{"formula": "monoclinic HfO₂", "sg": "P2₁/c, #14", "case": "interstitial H atom complexed with a Zr-on-Hf substitution, total magnetic moment 0 μB for q = +1 and 1 μB for q = 0", "xc": "r2SCAN", "remark": "one charge is never the lowest (negative U)", "configuration-coordinate difference ΔQ between the q = +1 and q = 0 equilibrium geometries [amu^½ Å]": 1.81, "maximum ionic displacement between the +1 and 0 charge states [Å]": 0.17}